Computed values

## amorphous Si3N4 with 4.3 NH2 and 4.3 NH per nm², (1,3-cyclohexadiene)(methylcyclopentadienyl)iridium adsorbed, 1.16 nm² cell
r2SCAN+rVV10 results
remark: one patch of a glass that a learned potential made; the slab has a lower form
shortest distance from the molecule's H to the surface's Si: 2.94 Å
net Bader charge of the adsorbed molecule: -0.02 e